DFT results

| Crystal | System | Method | Remark | Common logarithm of an upper bound on the high-pressure-limit rate constant in s⁻¹ at 200 °C | Common logarithm of an upper bound on the high-pressure-limit rate constant in s⁻¹ at 300 °C | Common logarithm of an upper bound on the high-pressure-limit rate constant in s⁻¹ at 400 °C |
|---|---|---|---|---|---|---|
| the gas-phase reaction In(allyl)Cl2 → InCl2 + allyl | - | a collision-limit estimate on PBE0-D3(BJ) | not checked against measurements | -1.8 | 1.8 | 4.2 |
| gas-phase reaction AlEt3(OMe2) → AlEt3 + Me2O | - | a collision-limit estimate on CCSD(T)//PBE0-D3(BJ) | not checked against measurements | 8.4 | 10.1 | 11.2 |
| gas-phase reaction TeH(nPr) → TeH + nPr | - | a collision-limit estimate on ωB97M(2)//PBE0-D3(BJ) | not checked against measurements; spin-orbit coupling is treated only roughly | -6.4 | -2.1 | 0.8 |
| gas-phase reaction GaCl2(NEt2) → GaCl(NEt2) + Cl | - | a collision-limit estimate on ωB97M(2)//PBE0-D3(BJ) | not checked against measurements | -29.4 | -21.3 | -15.5 |
| gas-phase reaction PbEt → Pb + Et | - | a collision-limit estimate on r²SCAN-D4//PBE0-D3(BJ) | not checked against measurements; spin-orbit coupling is treated only roughly | 4.1 | 6.1 | 7.6 |
| gas-phase reaction CH2 → CH + H | - | a collision-limit estimate on CCSD(T)//PBE0-D3(BJ) | not checked against measurements | -30.1 | -22.1 | -16.4 |
| gas-phase reaction CuCp(NCMe) → CuCp + MeCN | NCMe: acetonitrile | a collision-limit estimate on CCSD(T)//PBE0-D3(BJ) | not checked against measurements | -0.2 | 2.9 | 5.1 |
| the gas-phase reaction ScCp2(OSiMe3) → ScCp2 + OSiMe3 | - | a collision-limit estimate on PBE0-D3(BJ) | not checked against measurements | -34.9 | -25.3 | -18.6 |
| gas-phase reaction Mo(C2Me2)(CO)5 → Mo(C2Me2)(CO)4 + CO | C2Me2: 2-butyne | a collision-limit estimate on ωB97M-V//PBE0-D3(BJ) | not checked against measurements | 8.4 | 10.0 | 11.1 |
| gas-phase reaction AlHBr2 → AlHBr + Br | - | a collision-limit estimate on ωB97M(2)//PBE0-D3(BJ) | not checked against measurements | -29.9 | -21.7 | -16.0 |
| gas-phase reaction GaEtCl2 → GaEtCl + Cl | - | a collision-limit estimate on ωB97M-V//PBE0-D3(BJ) | not checked against measurements | -29.2 | -21.1 | -15.3 |
| gas-phase reaction GaMe2(OCH2CF3) → GaMe2 + OCH2CF3 | - | a collision-limit estimate on CCSD(T)//PBE0-D3(BJ) | not checked against measurements | -28.1 | -19.8 | -13.9 |